First-principles data

When rhombohedral ordered Cd0.4Hg0.6Te in R3m ((0001) biaxial strain, ε = -2%) is calculated with N12, the elastic strain energy is 6.950 meV atom⁻¹ and the average in-plane normal stress (+ tensile, − compressive) is -1.508 GPa. We ran rVV10 on dehydroxylated pyrophyllite (Al2Si4O11) in P-1 (-1.5% uniaxial strain along [010]) and found that its elastic strain energy is 1.391 meV atom⁻¹ and its applied uniaxial stress (σ > 0 for tension) is -2.216 GPa. We ran r2SCAN on theta-Al2O3 ((001) biaxial strain, ε = +2%) and found that its elastic strain energy is 9.970 meV atom⁻¹ and its average in-plane normal stress (+ tensile, − compressive) is 8.413 GPa. When trigonal LiCsGeF6 in P312 ((0001) biaxial strain, ε = -1.5%) is calculated with SevenNet-l3i5 (machine-learned potential), the elastic strain energy is 1.362 meV atom⁻¹ and the average in-plane normal stress (+ tensile, − compressive) is -0.853 GPa. When monoclinic In2TlRbCl4 in P2/m ((010) biaxial strain, ε = +1.2%) is calculated with OFR2, the elastic strain energy is -0.465 meV atom⁻¹ and the average in-plane normal stress (+ tensile, − compressive) is 0.305 GPa. We ran SevenNet-l3i5 (machine-learned potential) on orthorhombic Cu2SiS3 in Cmc21 (under uniaxial strain of -2% in the [100] direction) and found that its elastic strain energy is 1.786 meV atom⁻¹ and its applied uniaxial stress (σ > 0 for tension) is -1.590 GPa. When monoclinic ordered Mg0.25Zn0.75S0.5Te0.5 in C2 (+1.6% strain along [100], no Poisson relaxation) is calculated with PBEsol, the elastic strain energy is 1.659 meV atom⁻¹ and the applied uniaxial stress (σ > 0 for tension) is 1.360 GPa. When orthorhombic Al4NAs3 in Amm2 ((010) biaxial strain, ε = +3%) is calculated with r2SCAN-L, the elastic strain energy is 16.12 meV atom⁻¹ and the average in-plane normal stress (+ tensile, − compressive) is 4.477 GPa. We ran r2SCAN+D3(BJ)-ATM on monoclinic ordered ZrTa0.5Nb0.5O4F in P2 (ε_biax = +2.25% in the (001) plane, all other strains zero) and found that its elastic strain energy is 15.81 meV atom⁻¹ and its average in-plane normal stress (+ tensile, − compressive) is 7.974 GPa. We ran r2SCAN on orthorhombic B3NP2 in Imm2 (under uniaxial strain of +3.6% in the [001] direction) and found that its elastic strain energy is 15.39 meV atom⁻¹ and its applied uniaxial stress (σ > 0 for tension) is 14.57 GPa. We ran r2SCAN on monoclinic ordered Sr0.75Ca0.25Se2 in P2 (under uniaxial strain of +0.8% in the [001] direction) and found that its elastic strain energy is 0.168 meV atom⁻¹ and its applied uniaxial stress (σ > 0 for tension) is 0.235 GPa. We ran PBEsol on hexagonal Y2CN2O2 in P63/mmc (under uniaxial strain of +2.25% in the [0001] direction) and found that its elastic strain energy is 4.027 meV atom⁻¹ and its applied uniaxial stress (σ > 0 for tension) is 4.211 GPa.